1. Co15 Fe2 Sc2 [R-3m]: r²SCAN average Bader volume per Sc atom 10.8 Å³, average Bader volume per Fe atom 11.4 Å³, average Bader volume per Co atom 12.5 Å³
2. As1 Mg2 N1 Zn1 [P4/mmm]: r²SCAN average Bader volume per Mg atom 5.5 Å³, average Bader volume per Zn atom 12.2 Å³, average Bader volume per As atom 33.5 Å³, average Bader volume per N atom 15.8 Å³
3. As1 Ce1 Ni1 O1 [P4/nmm]: r²SCAN average Bader volume per Ce atom 17.9 Å³, average Bader volume per Ni atom 12.9 Å³, average Bader volume per As atom 21.9 Å³, average Bader volume per O atom 12.4 Å³
4. Mg1 Zr3 [I4/mmm]: r²SCAN average Bader volume per Mg atom 6.7 Å³, average Bader volume per Zr atom 27.7 Å³